Simulation summary

Calculations on ScInW2O8 in P-3m1 with GGA-PBEsol (remark: doubtful) yield a hole effective mass mh* harmonically averaged over directions of 1.668 m_e.

With r2SCAN+rVV10, we obtain for AgBSe2 in P-1 a hole effective mass mh* harmonically averaged over directions of 0.674 m_e.

With r2SCAN+rVV10, we obtain for SnGeS2Se2 in P2_1/m a hole effective mass mh* harmonically averaged over directions of 0.577 m_e.

Calculations on SnGe4Si in Cm with GAM yield a hole effective mass mh* harmonically averaged over directions of 0.053 m_e.

With GGA-PBEsol, we obtain for Pb2Sn2HgS5 in Cm (remark: doubtful) a hole effective mass mh* harmonically averaged over directions of 0.232 m_e.

With GGA-PBEsol, we obtain for Ba2MgF6 in P-3m1 a hole effective mass mh* harmonically averaged over directions of 1.589 m_e, a polycrystalline shear modulus in the Voigt-Reuss-Hill approximation of 36.98 GPa, a Hill-averaged Young's modulus of 95.75 GPa, an elastic constant C11 of 126.6 GPa and an elastic constant C12 of 45.62 GPa.

With vdW-DF3-opt1, we obtain for BaSrBi4O12 in C2/m (remark: doubtful) a hole effective mass mh* harmonically averaged over directions of 4.067 m_e.

Calculations on MoInO4 in Cmmm with HSE06 yield a hole effective mass mh* harmonically averaged over directions of 1.402 m_e and a largest single-site spin moment (m_max) of 0.632 μB.

Calculations on Bi3SbSe4Cl4 in Cm with LDA yield a hole effective mass mh* harmonically averaged over directions of 0.610 m_e and a mixing enthalpy with respect to P21/m SbSeCl and P21/m BiSeCl of -0.523 meV atom⁻¹.

Calculations on Hf4ZrS5Se5 in Cm with mBEEF yield a hole effective mass mh* harmonically averaged over directions of 0.340 m_e.

With r2SCAN+D3(BJ), we obtain for InSbTe3 in Pnma a hole effective mass mh* harmonically averaged over directions of 0.429 m_e.

With HSE06, we obtain for InGa5NP4As in R3 a hole effective mass mh* harmonically averaged over directions of 0.267 m_e and a mixing enthalpy with respect to R3 In6NP4As and R3 Ga6NP4As of 2.814 meV atom⁻¹.

With r2SCAN+D3(BJ), we obtain for a sheet of W2Se3Te in P2/m (1 layer) a hole effective mass mh* harmonically averaged over directions of 0.441 m_e.

With SCAN+rVV10, we obtain for Fr2NaInF6 in Fm-3m (remark: doubtful) a hole effective mass mh* harmonically averaged over directions of 3.335 m_e.

With MVS, we obtain for SrAu2SnSe3S in P1 a hole effective mass mh* harmonically averaged over directions of 0.431 m_e.

With r²SCAN, we obtain for MgHg2Zn2Te5 in I-4m2 a hole effective mass mh* harmonically averaged over directions of 0.191 m_e.

With r²SCAN, we obtain for GaIn4BP6 in Cm a hole effective mass mh* harmonically averaged over directions of 0.228 m_e.

With rVV10, we obtain for Ca2HgI4 in R-3m a hole effective mass mh* harmonically averaged over directions of 0.618 m_e, a polycrystalline shear modulus in the Voigt-Reuss-Hill approximation of 7.38 GPa, a Hill-averaged Young's modulus of 18.86 GPa, an elastic constant C11 of 28.51 GPa and an elastic constant C12 of 8.33 GPa.

Calculations on CuSbSeTe in C2/m with OFR2 (remark: doubtful) yield a hole effective mass mh* harmonically averaged over directions of 0.469 m_e.

With r2SCAN+D3(BJ), we obtain for Ga2SeS in R3m a hole effective mass mh* harmonically averaged over directions of 0.398 m_e.

With HSE06, we obtain for Li2Al2Se3S in C2 a hole effective mass mh* harmonically averaged over directions of 0.625 m_e and a mixing enthalpy with respect to I-42d LiAlS2 and I-42d LiAlSe2 of 3.584 meV atom⁻¹.

With SG4, we obtain for CsRb4I5 in R-3m a hole effective mass mh* harmonically averaged over directions of 1.257 m_e.

Calculations on Al2AsSb in Pmc21 with HLE16 yield a hole effective mass mh* harmonically averaged over directions of 0.276 m_e.

Calculations on InAl4As3Sb2 in Imm2 with r²SCAN yield a hole effective mass mh* harmonically averaged over directions of 0.217 m_e.

With LDA, we obtain for a 2D form of CdI2-type hafnium(IV) sulfide (1 layer) a hole effective mass mh* harmonically averaged over directions of 0.236 m_e.

With OFR2, we obtain for TiSiC2 in Pmc21 a hole effective mass mh* harmonically averaged over directions of 0.562 m_e.

Calculations on CsRbK2Na4Se4 in I4mm with GGA-PBEsol yield a hole effective mass mh* harmonically averaged over directions of 1.185 m_e, a polycrystalline shear modulus in the Voigt-Reuss-Hill approximation of 10.39 GPa, a Hill-averaged Young's modulus of 26.83 GPa, a highest phonon frequency at q = 0 for the cell used in the calculation of 215.1 cm^-1, a mixing enthalpy with respect to P4mm RbKNa2Se2 and P4mm CsKNa2Se2 of 0.848 meV atom⁻¹ and a Poisson's ratio (Voigt–Reuss–Hill average) of 0.291.

With r²SCAN, we obtain for Ca4AlGa3O10 in C2 (remark: doubtful) a hole effective mass mh* harmonically averaged over directions of 1.327 m_e.

With rev-vdW-DF2, we obtain for a 2D form of NbTeI3 in P2/c (2 layers) a hole effective mass mh* harmonically averaged over directions of 1.000 m_e.

Calculations on Ta3V3N10 in Amm2 with r²SCAN yield a hole effective mass mh* harmonically averaged over directions of 0.456 m_e.

Calculations on Al4Se3STe2 in Cm with MS0 yield a hole effective mass mh* harmonically averaged over directions of 1.680 m_e and a mixing enthalpy with respect to I41md Al2Se2Te and I41md Al2S2Te of 1.237 meV atom⁻¹.

Calculations on Rb2Li2PbO4 in C2/m with LDA yield a hole effective mass mh* harmonically averaged over directions of 2.042 m_e.